4H-SiC (P63mc), Be on C's site, 4H polytype, quasi-cubic (k) C site, charge +4, Be relaxed off the site, like an interstitial beside a vacancy by r2SCAN meta-GGA -> Be displacement from the ideal lattice site 1.87 Å
aqueous conversion of [Ag(NH3)(H2O)3]⁺ (roughly tetrahedral, singlet) to [Ag(NH3)(H2O)]⁺ (linear, singlet), balanced by liquid water by r2SCAN-D4/SMD//B3LYP-D4 with no outer waters (remark: not checked against measurements) -> standard Gibbs free energy change at 25 °C -10.7 kJ mol⁻¹
amorphous In-Ga-Zn oxide (In:Ga:Zn = 1:3:2), O atom (bonded to 1 In, 1 Ga and 1 Zn; 3.62 Å from the defect) at an O vacancy holding one H (charge -1; as H on metal; the missing O was bonded to 3 Ga and 1 Zn; nearest metals Ga at 2.0 Å, Ga at 2.2 Å, Ga at 2.4 Å, Zn at 2.4 Å and Ga at 3.0 Å) by LAK on r2SCAN geometries (remark: such values missed their lab check; a learned potential made the glass; it may ionize in a larger cell; metals trap two of the electrons, and in HSE06 such forms are almost never as stable as charge +1; includes a lasting rearrangement of the glass) -> ¹⁷O quadrupole coupling constant (C_Q) 4.65 MHz
amorphous InGaZnO4 with a low mass density of 4.75 g cm⁻³, Zn atom (neighbours O at 1.89, 1.95, 1.99 and 2.10 Å; nearest metal In at 2.98 Å; 3.66 Å from the defect) at an O vacancy holding two H (charge +1; as two H on metals; the missing O was bonded to 2 In and 1 Ga; nearest metals Ga at 1.7 Å, In at 2.0 Å, In at 2.4 Å, Ga at 3.3 Å and Zn at 3.9 Å) by HSE06 on r2SCAN geometries (remark: a learned potential made the glass; the structure isn't a minimum in HSE06; the isotropic part lacks core polarization; this form is never the stable one in HSE06) -> A_iso(⁶⁷Zn) -0.6 MHz, smallest-magnitude principal component of the zinc-67 hyperfine interaction 1.1 MHz, ⁶⁷Zn HFC tensor principal value of intermediate magnitude -1.2 MHz, principal value of A(⁶⁷Zn) with the largest magnitude -1.6 MHz
Si(100)-(2×1):Br with one Br on each dimer atom, etch step (*Si)2SiBr2 + Br(g) → (*Si)SiBr3 + *Si• (Br• breaking the Si-Si back bond; once the site has reacted with 1 Br2), 1.18 nm² cell by HSE06-D3(BJ)//r2SCAN+rVV10 (remark: this method missed its lab check on barriers; a barrierless path may exist; a lower path may exist; includes the strain of a crowded layer; one ligand starts as a bridge to another atom; other bonds change too; semilocal DFT tends to lower or remove radicals' barriers; the saddle covers only part of the step; without the halogen atom's spin-orbit coupling) -> ETS − E_separated reactants 0.28 eV
substrate-free (100) film of beta-Ga2O3 (C2/m) made up of 8 cationic layers, indexed on a 12.2 × 3.0 × 5.8 Å cell, bare by r2SCAN+rVV10 (remark: not checked against measurements) -> diagonal component of the surface stress tensor along the 3.04 Å cell edge (tension positive) 3.30 N/m, surface stress f⊥ (perpendicular to the 3.04 Å cell edge, positive for tension) 1.49 N/m, absolute value of the shear surface stress τxy with x parallel to the 3.04 Å lattice vector 0.00 N/m
monoclinic hafnium oxide (P21/c), B substitutional on Hf (BHf), net spin 2 μB at charge +1 and 1 μB at charge 0 by HSE06 hybrid DFT (remark: it has rearranged away from the named sites; the same atoms are lower as another defect) -> configuration coordinate displacement ΔQ for the +1/0 transition 3.35 amu^½ Å, largest single-atom relaxation between charge states +1 and 0 0.14 Å
α-cristobalite SiO2(101) surface with 4.9 single silanols/nm², etch step (*O)3SiF + SF4(g) → (*O)2SiF2 + *OSF3 (SF4 breaking the Si-O back bond), 1.63 nm² cell by r2SCAN+rVV10 -> Si-F distance at the transition state (a bond that the reaction forms) 1.62 Å, O-S distance at the transition state (a bond that the reaction forms) 1.96 Å, scissile F–S bond length in the transition structure 2.39 Å, scissile Si–O bond length in the transition structure 2.17 Å
reaction MoCp(CO)2(NO)* → MoCp(CO)2* + NO* on Mo(111) by rev-vdW-DF2 (remark: it probably has a faster way to split) -> TS Mo···N distance (bond cleavage) 2.66 Å, ν_imag of the transition state (magnitude, slab frozen) 18 cm^-1, q_Bader(ads) at the TS -2.85 e, ΔZPE‡ (forward) -0.01 eV
180° domain wall on (010) in polar orthorhombic (Pca21) Hf0.5Zr0.5O2, with the tetragonal pattern reversed and the polar layers in register, which is locally Pbca, cations ordered in planes that alternate along c, at -3% biaxial strain across the polar axis by GGA-PBEsol (remark: not checked against measurements; a lower form on the path isn't counted) -> domain-wall energy -79.2 mJ/m², activation energy for concerted one-step motion of the full wall with oxygen crossing the cation plane 166.6 mJ/m²
Ti(CH3)Cl on Al-terminated Al3Ti(110) by rev-vdW-DF2 -> total net Bader charge summed over the adsorbate atoms -0.47 e, work-function difference between the surface with and without the adsorbate, one adsorbate per 1.4 nm² -0.19 eV, highest harmonic wavenumber of the adsorbate 3025 cm^-1
the gas-phase dissociative electron attachment e⁻ + GaMe(vinyl) → Ga(vinyl)⁻ + CH3 by r2SCAN-D4//ωB97X-D3(BJ) (remark: not checked against measurements) -> thermochemical onset at 0 K 1.12 eV